Task: estimate the r2SCAN+rVV10 with HSE06 band edges result for trigonal BaMg2As2(0001) covered by cubic Mo3Ga(111) (remark: this method failed a lab check: a barrier's change between two metals on one substrate).
Answer: Schottky barrier height for electrons 0.522 eV and Schottky barrier height for holes 1.05 eV

Q: What does r2SCAN+rVV10 with HSE06 band edges give for cubic PbTiO3(100) covered by face-centered cubic Pt(100) (remark: this method failed a lab check: a barrier's change between two metals on one substrate)?
A: The Schottky barrier height for electrons is 0.573 eV and the Schottky barrier height for holes is 2.13 eV.

Task: estimate the r2SCAN+rVV10 with HSE06 band edges result for monoclinic HfS3(001) covered by hexagonal C(0001) (remark: this method failed a lab check: a barrier's change between two metals on one substrate).
Answer: Schottky barrier height for electrons 0.196 eV and Schottky barrier height for holes 1.74 eV

Q: What does r2SCAN with HSE06 band edges give for the TaSi2/ZnS(001) interface (remark: this method failed a lab check: a barrier's change between two contacts on one III–V crystal; this method failed a lab check: a barrier's change between two nitrides or other such compounds on Si or Ge)?
A: The Schottky barrier height for electrons is 1.22 eV and the Schottky barrier height for holes is 2.14 eV.

Q: What does r2SCAN+rVV10 with HSE06 band edges give for trigonal Mg3Sb2(10-11) covered by hexagonal AuSn(10-11) (remark: this method failed a lab check: a barrier's change between two metals on one substrate)?
A: The Schottky barrier height for electrons is 0.323 eV and the Schottky barrier height for holes is 0.195 eV.

Task: estimate the r2SCAN+rVV10 with HSE06 band edges result for monolayer PtS2 on Re(0001) (remark: this method failed a lab check: a barrier's change between two contacts, against spectra).
Answer: Schottky barrier height for electrons 1.25 eV and Schottky barrier height for holes 1.40 eV

Task: estimate the r2SCAN+rVV10 with HSE06 band edges result for In(101) on LaGaO3(120) (orthorhombic perovskite structure).
Answer: Schottky barrier height for electrons 2.03 eV

Task: estimate the r2SCAN+rVV10 with HSE06 band edges result for tetragonal AgYTe2(001) covered by face-centered cubic Al(100) (remark: this method failed a lab check: a barrier's change between two metals on one substrate).
Answer: Schottky barrier height for electrons 0.490 eV and Schottky barrier height for holes 0.947 eV